Calculated properties

## Rh3Nb2Mg (P4/mmm, tetragonal)
DFT-PBEsol results
remark: doubtful: the average over energy may be far from the value at the Fermi level itself, and can even change the other way
DOS within ~0.2 eV of E_F: 0.858 states/eV per atom

## AlInGa2As3Sb (Amm2)
DFT-PBEsol results
lowest q = 0 optical phonon frequency ν_opt (minus sign if imaginary): 23.34 cm⁻¹

## LiAlS2 (lithium aluminum disulfide) (P-4m2, tetragonal)
WC results
formation energy per atom: -1.28 eV atom⁻¹

## M'-type gadolinium tantalate, under biaxial strain of +2% in the (001) plane
PET-OMat-S (machine-learned potential) results
lowest q = 0 optical phonon frequency ν_opt (minus sign if imaginary): 83.01 cm⁻¹

## TiNbMoSi (P4mm)
DFT-HSE06 results
lowest q = 0 optical phonon frequency ν_opt (minus sign if imaginary): 163.9 cm⁻¹

## LaIrGe2Sn (I4mm, tetragonal)
PET-OMat-S (machine-learned potential) results
remark: without LO-TO splitting
ω_max(Γ): 241 cm⁻¹

## WZrSiGe (Pmm2)
DFT (LDA) results
DOS within ~0.2 eV of E_F: 0.438 states/eV per atom

## NbTaTi2C4 (Pmmm, orthorhombic)
DFT-PBEsol results
DOS within ~0.2 eV of E_F: 0.309 states/eV per atom
polycrystalline shear modulus in the Voigt-Reuss-Hill approximation: 218.0 GPa
Young's modulus E in the Hill approximation: 527.3 GPa
Hill-averaged Poisson ratio: 0.209
polycrystalline longitudinal elastic wave velocity v_l: 8.468 km s⁻¹
polycrystalline transverse sound velocity: 5.134 km s⁻¹